First-principles data

| Formula | Symmetry | System | Theory | Remark | Result |
|---|---|---|---|---|---|
| monoclinic MnTi₁₅Si₁₆ | Cm | - | LDA | the magnetic order is undecided | largest atomic moment 1.72 μB; magnetisation 0.00 T; size of the spin polarisation at Fermi level 0.00 %; lead of parallel spins over the best other order -3 meV per magnetic atom |
| LuAl7Ta16O48 | Fmmm | - | r2SCAN | - | energy of formation -3.08 eV/atom |
| wurtzite GaN | P63mc | interstitial B | r2SCAN | - | volume that one added B atom takes up 17.6 Å³; change of the cell's net moment with one B atom added 0.00 μB |
| tetragonal AuY₅Te₄ | I4/m | - | r2SCAN | - | shear modulus 34 GPa; Young's modulus 86 GPa |
| rhombohedral Mg₄NiO₆H₂ | R3̄m | - | harmonic phonons (r2SCAN+U+rVV10, with PBEsol+U's Born charges) | - | lowest optical phonon at Γ (negative if imaginary) by r2SCAN+U 90 cm⁻¹; highest phonon at Γ without the LO shift by r2SCAN+U 3857 cm⁻¹; lowest phonon among the waves that double the cell (negative if imaginary) by r2SCAN+U -82 cm⁻¹; most imaginary phonon (negative, or 0 if there is none) by r2SCAN+U -174 cm⁻¹; top of the phonon spectrum by r2SCAN+U 3868 cm⁻¹ |
| tetragonal Ta₂ZrN | P4/nmm | - | r2SCAN | - | energy of formation -0.94 eV/atom |
| monoclinic NdLiO₂ | P2₁/c | - | r2SCAN | 4f moments left out | net moment 0.00 μB/atom |
| monoclinic Pb₂VO₈Se₂Cl(102̄) slab | P2₁ | - | r2SCAN | - | ionization energy 6.93 eV |
| tetragonal Pt₃Fe₅ | P4/mmm | - | r2SCAN | - | volume 13.4 Å³/atom |
| tetragonal ZnNi₄La₂Ge₃ | P4̄m2 | - | r2SCAN | - | spin polarisation of the current, negative for the minority spin 0.00 %; lowest plasma frequency of any direction 2.97 eV; highest plasma frequency of any direction 4.13 eV; resistivity times mean free path 14.9 10⁻¹⁶ Ω m²; resistivity times mean free path, along the best axis 12.4 10⁻¹⁶ Ω m²; resistivity times mean free path, along the worst axis 25.5 10⁻¹⁶ Ω m² |
| tetragonal SnCdAg₂Te₄(001) slab | I4̄2m | - | the study of adsorption in HSE06 (starting from r2SCAN+rVV10's structures) | - | adsorption energy of O by HSE06 2.03 eV; adsorption energy of S by HSE06 1.00 eV; adsorption energy of O less that of S by HSE06 1.03 eV |
| HoCrO3 | Pnma | - | r2SCAN+U | - | energy of formation -3.27 eV/atom |
| rhombohedral GaZnPS(011̄5) slab | R3m | - | r2SCAN | may be polar | surface energy 1.00 J/m2 |
| GaAl2N3 | Cm | - | a search for surface states (r2SCAN) | - | theoretical reach of empty surface states into the gap 0.73 eV; theoretical reach of filled surface states into the gap 0.37 eV; theoretical part of the gap that surface states fill 1.10 eV |
| hexagonal IrMn₃Hf₂(101̄0) slab | P6₃/mmc | - | r2SCAN | - | work function 3.93 eV |
| Zr2AlSi2 | Immm | (110) surface | r2SCAN | - | surface energy 1.52 J/m2 |
| Pt2CuSn4 | R-3m | (10-17) surface | r2SCAN+rVV10 | - | surface energy 1.03 J/m2 |
| monoclinic HoICl₂ | C2/m | - | r2SCAN+D4 | - | energy of formation -2.33 eV/atom |
| tetragonal Al₈Cu₄Th | I4/mmm | - | r2SCAN+rVV10 | - | bulk modulus 117 GPa |
| tetragonal ZnCdSi₂P₄ | I4̄ | - | HSE06 | - | theoretical band gap 2.13 eV |
| triclinic V₂MnTeO₇ | P1̄ | - | r2SCAN | - | theoretical least direct gap 0.93 eV; theoretical band gap with spin-orbit coupling 0.86 eV |
| Bi7FeSb24Se48 | Cm | - | r2SCAN+rVV10 | the magnetic order is undecided | net moment 0.00 μB/atom |
| ReB2-type MnB₂(101̄0) slab | P6₃/mmc | - | r2SCAN | - | surface energy 2.80 J/m2 |
| Lu3Sc2Te7 | C2/m | - | r2SCAN | - | volume 29.5 Å³/atom |